Simulation summary

Within r2SCAN, P incorporated on the C sublattice next to a native C interstitial in 4H-silicon carbide (P6₃mc, No. 186) (at a hexagonal (h) C lattice site, total spin moment 1 μB in the 0 charge state and 0 μB in the -1 charge state) (remark: such barriers missed their lab check, and real ones can be far lower) is found to have an electron capture barrier Eb (classical, CCD, initial charge state q = 0) of 0.11 eV, a non-radiative electron-capture barrier by Marcus theory, starting from charge state 0 of 0.07 eV and a Marcus activation energy for hole capture by the defect in charge state -1 of 1.63 eV.